reaction Ru(cymene)* → Ru(cyclo[C(C(CH3)2)CHCHC(CH3)CHCH])* + H* on Ru(0001), cymene: p-cymene; rev-vdW-DF2 (remark: this method puts whole depositions too far uphill); Δ_rE for separately adsorbed species: -0.47 eV